Formula	Space group	Case	Functional	Remark	Result
SrTiO3–SrZrO3 perovskite superlattice with (110) orientation	-	alternating 1 and 1 cation layers, zero stress, space group P21, pseudocubic axes with a ≤ b	PBEsol on r²SCAN+rVV10 geometries	not checked against measurements	mean Sr Born charge Z* parallel to a 2.51 e; mean strontium dynamical effective charge along the b axis 2.53 e; average Born effective charge of Sr along the c axis 2.53 e; mean Zr Born charge Z* parallel to a 6.41 e; mean zirconium dynamical effective charge along the b axis 6.38 e; average Born effective charge of Zr along the c axis 5.94 e
silicon-doped wurtzite Al0.75Sc0.25N (6.25% of the cation sites) with 2.08% compensating cation vacancies	-	(0001) film, 0% epitaxial strain, one Al32Sc12Si3N48 SQS supercell	DFT-r2SCAN	the same calculation in HSE06 missed its lab check	computed bandgap energy (counting any defect levels) 3.15 eV
bare Ru(0001)	-	Si atom (bonded to 3 H and N) of intact adsorbed SiH3(NiPr2), coverage 0.99 per nm²	r²SCAN ΔSCF on r²SCAN+rVV10 geometries	not checked against measurements; at best metastable, as a reacted form is lower	initial-state part of the Si 2p3/2 shift (relative to Si bonded to 3 H and N in gaseous SiH3(NiPr2), after adding the adsorbate-free surface's work function) 1.21 eV
SiC (silicon carbide)	P6_3mc	Pb_Si substitutional defect at a (0001) double Shockley SF (DSSF) with (6,2) stacking, 4H host, Zhdanov sequence running toward the Si-terminated surface, 0 charge state, energy zero at its bulk hexagonal site	r²SCAN (VASP)	not checked against measurements	relative defect energy ΔE at a cubic (k) site 0.9 Å from the fault mid-plane towards the anion-polar face 0.046 eV; relative energy of the site with local cubic stacking 1.6 Å from the fault midplane on the cation-face side 0.045 eV; relative defect energy ΔE at a cubic (k) site 3.5 Å from the fault mid-plane towards the anion-polar face 0.048 eV; relative energy of the site with local cubic stacking 4.1 Å from the fault midplane on the cation-face side 0.053 eV; relative energy of the site with local cubic stacking 14.2 Å from the fault midplane on the cation-face side 0.092 eV
gas-phase reaction TeMe(vinyl) → TeMe + vinyl	-	-	a collision-limit estimate on PBE0-D3(BJ)	not checked against measurements; spin-orbit coupling is treated only roughly	upper bound on log10(k∞/s⁻¹) at 200 °C -9.9; upper bound on log10(k∞/s⁻¹) at 300 °C -4.9; upper bound on log10(k∞/s⁻¹) at 400 °C -1.5
rearranged form of bare β-Si3N4(0001)	-	recoil ejection of N from the surface, N knocked outward at 0° to the surface normal, no atom higher, 2 N-Si bonds to the substrate, 1.50 nm² supercell at 0 K	r²SCAN molecular dynamics	not checked against measurements	estimated final outward KE of ejected N following a recoil of 8.82 eV 0.10 eV; estimated final outward KE of ejected N following a recoil of 10.75 eV 2.51 eV
bare monoclinic-phase HfO2 (-111) substrate	-	O atom (in HO2; bonded to O, and to 2 Hf of the surface) of reacted H2O2 (split into HO2 (on Hf) and H (on O)), surface concentration Γ = 0.76 nm⁻²	r²SCAN ΔSCF on r²SCAN+rVV10 geometries	its lab check passed, but had no case like this; other products may be lower	O 1s BE shift from the substrate line (initial-state part only) 1.35 eV
decomposition of chemisorbed or physisorbed CH3 to surface-bound CH2 and H on Co/Si-terminated CoSi(100)	-	-	harmonic transition-state theory on rev-vdW-DF2	this method missed its lab check on barriers	base-10 logarithm of the forward reaction rate constant in s⁻¹ at 200 °C 8.5; base-10 logarithm of the forward reaction rate constant in s⁻¹ at 300 °C 9.3; base-10 logarithm of the forward reaction rate constant in s⁻¹ at 400 °C 9.9; log10 of the reverse rate constant in s⁻¹ at 300 °C, per site at unit coverages 12.7